Calculated properties

According to a collision-limit estimate on ωB97M-V//PBE0-D3(BJ) with Lindemann falloff, the gas-phase reaction CH3C(CH2)CH3 → CH3CCH2 + CH3 (remark: not checked against measurements) has a lg(k_upper / s⁻¹) at 300 °C, 100 Pa of N2 of -18.6. According to HSE06, an oxygen–zinc divacancy in ZnGaInO4 (No. 10) (Ga and Zn ordered in rows, charge +1, spin 1/2, on the O site with 2 Ga and 2 Zn at a mean 1.99 Å, about C1 symmetry, nucleus: In with 6 O at 2.13 to 2.21 Å, 2.21 Å from the atom with the most spin) has a NQCC of ¹¹⁵In of 149 MHz, an asymmetry parameter η of 0.27, a spin-up minus spin-down electron count in the atom's Voronoi cell of -0.006 electrons, a s contribution to the site's PAW-sphere spin magnetisation of -0.005 electrons, a PAW-sphere p spin population of the atom of -0.006 electrons and a d contribution to the site's PAW-sphere spin magnetisation of 0.001 electrons. According to r²SCAN, a tin-for-yttrium substitution in cubic Y2O3 (No. 206) (charge -1, on the Y site with 6 O at 2.28 Å, atom: Sn with 6 O at 2.37 to 2.55 Å, part of the defect) has a QTAIM atomic charge of Sn in the ground state of 1.39 e. According to harmonic transition-state theory on RPBE//rev-vdW-DF2, SiH2CH3(a) → SiHCH3(a) + H(a) on the Si-terminated (10-12) face of NbSi2 (remark: further bonds break past the saddle) has a log10 of the forward rate constant in s⁻¹ at 200 °C of 13.0, a log10 of the forward rate constant in s⁻¹ at 300 °C of 13.0, a log10 of the forward rate constant in s⁻¹ at 400 °C of 13.0 and a lg(k_rev/s⁻¹) at 300 °C, site-normalised, unit coverages of 9.7. At the TASK on r2SCAN geometries level, c-Ge (Fd-3m) at a substitutional In doping level of 8.1×10²⁰ cm⁻³ (atomic fraction 1.85%) (periodic array of neutral dopants, at the undoped r2SCAN lattice, no spin-orbit coupling, conduction band edge taken at L) (remark: the same calculation in HSE06 missed its lab check; the band edge that is followed isn't the host's outermost in this method) shows a calculated ΔEg on doping (host-like band edges) of -0.118 eV. According to transition-state theory on rev-vdW-DF2//r2SCAN+rVV10, the reaction Mo(NMe2)4 → C8H23MoN4* + H* (by C-H scission; Mo(NMe2)4 = tetrakis(dimethylamido)molybdenum) at a full inhibitor layer of acetic acid (bound by AcOH → C2H3O* + O* + ½ H2; 3.9 per nm²) on Mo(110) (clean surface) (1.54 nm² cell, gas at 10 Pa) (remark: not checked against measurements; an unconfirmed saddle; the adsorbed precursor is ionized, so this holds only at about one per cell; with estimated vibrations) has an activation energy for reaction out of the adsorbed state from the Arrhenius equation at 250 °C of 1.15 eV and a log10[k(250 °C)/s⁻¹] for the adsorbed precursor state reacting of -1.6. According to PBEsol, wurtzite AlN containing 16.7 at.% lutetium relative to total cations ((0001) film at -1% biaxial strain, one quasi-random Al40Lu8N48 cell) (remark: the same calculation in r2SCAN+rVV10 missed its lab check) has an in-plane optical dielectric constant (perpendicular to c) of 5.03 and an εzz^∞ (z ∥ c) of 5.25. According to HSE06 on r2SCAN geometries, an In atom (neighbours O at 2.10, 2.12, 2.12, 2.26 and 2.32 Å; nearest metal In at 3.17 Å; 2.23 Å from the defect) with the most spin in its sphere at an O vacancy (charge +1; the missing O was bonded to 4 In; nearest metals In at 2.2 Å, In at 2.2 Å, In at 2.3 Å, In at 2.7 Å and In at 3.8 Å) in amorphous mixed oxide of indium, gallium and zinc in the atomic proportions 4:1:1 (remark: a learned potential made the glass; it may ionize in a larger cell; this form is never the stable one in HSE06) has an atomic s spin population ρs in the PAW sphere of 0.060 electrons, an atomic p spin population (PAW sphere) of 0.031 electrons and a l = 2 spin population in the atom's PAW augmentation sphere of 0.007 electrons. At the LAK on r2SCAN geometries level, an In atom (neighbours O at 2.06, 2.10, 2.11, 2.12 and 2.17 Å; nearest metal Zn at 3.05 Å; 4.15 Å from the defect) at an O vacancy holding two H (charge +1; as two H on metals; the missing O was bonded to 3 In and 1 Zn; nearest metals In at 2.2 Å, In at 2.2 Å, In at 2.5 Å, Zn at 2.6 Å and In at 3.3 Å) in a-InZnO (In:Zn = 2:1) (remark: a learned potential made the glass; the structure isn't a minimum in HSE06; this form is never the stable one in HSE06) shows an atomic s spin population ρs in the PAW sphere of -0.002 electrons, an atomic p spin population (PAW sphere) of -0.002 electrons and a l = 2 spin population in the atom's PAW augmentation sphere of 0.002 electrons. According to r²SCAN, a nitrogen-vacancy complex in Si (in its lowest form at each charge) (remark: the spin is unsure) has a transition level ε(1−/0) measured from the VBM of 0.57 eV, a pressure coefficient of the (0/-1) transition level relative to the valence band maximum of -45 meV/GPa and a pressure coefficient of the energy separation from the (0/-1) level up to the CBM of 27 meV/GPa. According to ωB97X-D3(BJ), gaseous P(CF3)3⁺ (doublet, cation of: tris(trifluoromethyl)phosphine) has a center-to-ligand P-C separation of 1.923 angstrom and an angle subtended at P by two C atoms of 110 °. At the r2SCAN+rVV10 level, a surface O atom (bonded to 2 Zr, and to Si of the adsorbate; 0.1 Å above the adsorbate-free surface's top heavy atom) beside reacted SiHMe3 (split into C3H9Si (on O) and H (on Zr)) on clean m-ZrO2(-111) (coverage 0.75 per nm²) (remark: other products may be lower) shows a shortest O–Zr bond length of 2.16 angstrom, a largest bonded O–Zr distance of 2.20 angstrom and a r(O_surf–Si_ads) of 1.66 angstrom. According to ωB97X-D3(BJ), the reactant complex of the gas-phase protolysis AlCl3 + HCOOH → Al(HCOO)Cl2 + HCl (singlet) has an entropy relative to the separated reactants at 298 K and 1 bar of -159.7 J/(mol K) and a net Hirshfeld charge on the first reactant moiety of -0.25 e. According to transition-state theory on r2SCAN+rVV10, W(CO)6 adsorbed on a-SiO2 with an OH site density of 4.1 sites/nm² (1.45 nm² cell, gas at 10 Pa) (remark: not checked against measurements; one patch of a glass that a learned potential made; the slab has a lower form) has a lg θeq for molecular adsorption at 250 °C, with no reactions considered of -7.3. According to TASK on r2SCAN geometries, Bi-substituted SiGe (F-43m, 3.12% Bi occupancy on the Ge site, 7.3×10²⁰ cm⁻³) (ordered alloy, periodic array of neutral dopants, at the undoped r2SCAN lattice, no spin-orbit coupling) (remark: not checked against measurements) has a shift of the lowest split CBM level upon doping of -0.119 eV, an unfolded spectral weight of the lowest component of the split conduction band minimum of 84 %, a shift with doping of the next-to-lowest level of the split conduction band minimum (CBM) of 0.042 eV and a Bloch spectral weight of the next-to-lowest level of the split CB edge of 8 %. At the r2SCAN+rVV10 level, InMe3 adsorbed on bare NiSi(010), in the setting Pnma, whose b is the shortest axis (coverage 0.89 per nm², reacted: split into InCH3 (on Ni and Si) and 2 × CH3 (on Si), 2 In-C bonds opened) (remark: not checked against measurements; the thin slab distorts; the surface is metastable, as it has a lower form; other products may be lower) shows an energy of reactive adsorption from the gas phase, negative for exothermic adsorption of -4.23 eV. At the r2SCAN+rVV10 level, the 10-cation-layer free-standing (110) slab of NaCl-type MgO (Fm-3m) (2×2 cell, with 2 HF taken up on each face per 50 Å² cell) (remark: not checked against measurements) shows a surface energy per unit area (mean of both faces, relative to the crystal and free HF at 0 K) of 0.54 J/m², an energy relative to the bulk rock salt (Fm-3m) phase and free HF at 0 K of 83.6 meV per cation and an adsorption energy per HF relative to the bare film (negative if favorable) of -3.348 eV. At the ωB97M-V//ωB97X-D3(BJ) level, the gas-phase dissociative ionization e⁻ + SnF(OH)3 → SnF(OH)2 + OH⁺ + 2 e⁻ (remark: not checked against measurements) shows a thermodynamic threshold energy at 0 K of 16.66 eV. According to binary-encounter-Bethe (BEB) theory on Hartree-Fock orbitals with an ωB97M-V threshold, gaseous SnH3Br (name: bromotrihydridotin) (remark: not checked against measurements) has a k_ion (Maxwellian electrons, kBT = 2 eV) of 3.2e-16 m³/s, a k_ion (Maxwellian electrons, kBT = 3 eV) of 2.6e-15 m³/s, a k_ion (Maxwellian electrons, kBT = 5 eV) of 1.7e-14 m³/s and a k_ion (Maxwellian electrons, kBT = 10 eV) of 7.8e-14 m³/s. According to r2SCAN+rVV10, gallium acetylacetonate, Ga(acac)3, on clean Cu(111) (coverage 0.67 per nm², intact) has a shortest bond from adsorbate O to surface Cu of 2.32 angstrom, a largest change in C-O bond length on adsorption of 0.030 angstrom, a largest change in Ga-O bond length on adsorption of 0.023 angstrom and a largest change in carbon-carbon bond length on adsorption of -0.012 angstrom. At the TASK on r2SCAN geometries level, InGaZnO4 (R3m) with Lu on 11.1% of the In sites (1.4×10²¹ cm⁻³) (crystal with Ga and Zn in separate layers, periodic array of neutral dopants, at the undoped r2SCAN lattice, no spin-orbit coupling) (remark: not checked against measurements) shows an impurity scattering potential for electrons (rms matrix element times cell volume) at q = 0.73 Å⁻¹ and 1.51 eV from the conduction band edge of 38 eV Å³. According to rev-vdW-DF2//r2SCAN+rVV10, N2O adsorbed on bare Cu2O(111) (coverage 0.81 per nm², intact) (remark: distant slab atoms move, so it may depend on the cell's size; the surface is metastable, as it has a lower form) has an Ead (negative values indicate attraction to the surface) of -0.72 eV. At the B2GP-PLYP-D3(BJ)//ωB97X-D3(BJ) level, the gas-phase ion-pair formation e⁻ + BH(NEt2) → B(NEt2)⁺ + H⁻ + e⁻ (remark: not checked against measurements) shows a thermodynamic threshold energy at 0 K of 10.36 eV. At the optB88-vdW//r2SCAN+rVV10 level, the reaction Mo(PhEt)2 → Mo(PhEt)* + PhEt* (Mo(PhEt)2 = bis(ethylbenzene)molybdenum) at a full inhibitor layer of aniline (bound by aniline → C6H6N* + ½ H2; 4.5 per nm²), less one molecule per cell, on bare TiN(100) (1.78 nm² cell) (remark: not checked against measurements; from a constrained structure, not a true saddle) shows a surface reaction barrier starting from the adsorbed state of 5.38 eV.